wurtzite AlN with In on 16.7% of the cation sites, (0001) film at +1% biaxial strain, one quasi-random Al40In8N48 cell by r²SCAN+rVV10 => density 4.099 g/cm³, effective polar phonon frequency (perpendicular to c) 615 cm-1, effective polar phonon frequency (along c) 570 cm-1